We ran r2SCAN meta-GGA on the (101) surface of γ-TiAl (P4/mmm) and found that its WF is 4.33 eV.
We ran phonons alone in r2SCAN, at 300 K on MAX-phase Ti2GaN and found that its r2SCAN electron mean free path at 300 K is 7.7 nm.
We ran r2SCAN+rVV10 on BaSe2S (P-421m) and found that its highest principal lattice thermal conductivity (LTC) at 300 K from an r2SCAN phonon BTE calculation is 1.38 W m⁻¹ K⁻¹.
We ran r2SCAN meta-GGA on Sc2OsSn (P4/mmm) and found that its average volume per atom is 19.9 Å³/atom.
We ran r2SCAN+rVV10 on SnS (Cmc21) and found that its magnetization M is 0.00 μB per atom.
When Nd2O2(O2) (C2/m) is calculated with the Bethe-Salpeter equation (on r2SCAN's bands), the BSE-calculated electron–hole binding energy of the lowest-lying spin-singlet exciton is 1.961 eV, the singlet–triplet exchange splitting of the lowest exciton is 1100.7 meV, the oscillator strength of the first bright exciton along its strongest polarization direction is 0.7 per nm³, the total oscillator strength density of the lowest-lying bright exciton is 0.23 per nm³, the splitting between the lowest singlet and the first non-dark singlet is 0.000 meV and the E(first bright exciton) − E(S1) is 0.000 meV.
When dhcp Pr (P63/mmc) is calculated with r2SCAN meta-GGA, the E_f is 0.00 eV/atom.
When CdInPSe (R3m) (temperature: 300, grain: 50) is calculated with r2SCAN meta-GGA, the κL,c(300 K) from DFT (r2SCAN) + phonon BTE is 9.89 W m⁻¹ K⁻¹.
We ran r2SCAN+rVV10 on germanium dioxide (Fdd2) and found that its magnetization M is 0.00 μB per atom.
When the (111) surface of Hf2TcIr (Fm-3m) is calculated with r2SCAN meta-GGA, the WF is 3.60 eV.
When LaTeCl (P4/nmm) is calculated with strained cells' levels (r2SCAN, without spin-orbit coupling), the hole deformation potential is 1.0 eV.
We ran r2SCAN+rVV10 on Mg3Ag2 (I4/mmm) and found that its average volume per atom is 18.6 Å³/atom.
We ran DFT (PBEsol) on the Y2Ni3Ir (10-11) surface (R-3m) (spin-unpolarized) and found that its E_surf is 1.89 J/m2.
When Ni7O8 (Fm-3m) (temperature: 300) is calculated with r2SCAN+U (remark: without scattering by spins), the largest eigenvalue of κ_lat (r2SCAN+U, phonon BTE, T = 300 K) is 17.46 W m⁻¹ K⁻¹, the orientation-averaged κph at 300 K with all elements monoisotopic (Boltzmann transport, r2SCAN with a Hubbard U correction) is 17.78 W m⁻¹ K⁻¹, the κL along a at 300 K (BTE, r2SCAN+U) is 17.46 W m⁻¹ K⁻¹, the r2SCAN+U phonon thermal conductivity in the b direction at 300 K from the Boltzmann transport equation is 17.46 W m⁻¹ K⁻¹ and the c-axis lattice thermal conductivity at 300 K from the Boltzmann transport equation with r2SCAN+U is 17.46 W m⁻¹ K⁻¹.
When ZrMoN2 (P63/mmc) is calculated with r2SCAN meta-GGA, the elastic shear modulus is 126 GPa and the Young's modulus is 330 GPa.
We ran Boltzmann equation in the hybrid HSE06 on GdTb(PO4)2 (I-4m2) (remark: without scattering by spins) and found that its ratio of κL along the most conductive direction to that along the least conductive at 300 K (Boltzmann transport, HSE06) is 1.38, its HSE06 Boltzmann-transport lattice thermal conductivity κl along the poorest-conducting direction at 300 K is 11.31 W m⁻¹ K⁻¹ and its orientation-averaged phonon thermal conductivity at 300 K calculated with the HSE06 hybrid functional is 12.7 W m⁻¹ K⁻¹.
When LiGeSbTe3 (P3m1) is calculated with AMSET without the carriers' screening of phonons (r2SCAN's bands fitted to HSE06's, with spin-orbit coupling), the n-type carrier mobility at 600 K computed with AMSET is 42 cm2/V·s, the AMSET-calculated power factor (PF) at 600 K, maximised over electron concentration is 8.8 μW/(cm K²), the AMSET-predicted Seebeck coefficient α at 600 K for 10¹⁹ cm⁻³ electron doping is -302 μV/K, the maximum n-type thermoelectric figure of merit at 600 K for an assumed κL is 0.43, the AMSET-calculated n-type mobility at 600 K along the axis with the second-highest mobility is 62 cm2/V·s and the Fröhlich scattering rate for electrons in the pristine material at 600 K is 91.6 per ps.
When the RaVSe3 (221) surface (Cmc21) is calculated with r2SCAN meta-GGA (remark: may be polar), the E_surf is 0.36 J/m2.
We ran r2SCAN+rVV10 on the (10-11) surface of Sc2BiP (P63/mmc) and found that its E_surf is 1.17 J/m2.
When Ni2FePdO6 (R3) is calculated with r2SCAN+U, the average volume per atom is 10.0 Å³/atom.
When Sr4GaSn3 (Pmm2) is calculated with r2SCAN+rVV10, the magnetization M is 0.00 μB per atom.
When half-Heusler TiPdSn is calculated with HSE06 hybrid DFT, the calculated min. direct gap is 1.64 eV.
We ran an optimally tuned hybrid (PBE-based) on CuAlTeSe (Cc) and found that its SR exact-exchange weight from optimal tuning is 26.5 % and its spread of the Wannier function used for tuning is 5.03 Å².
When Sr5Cr5O14 (R-3m) is calculated with r2SCAN+U, the E_f is -2.68 eV/atom.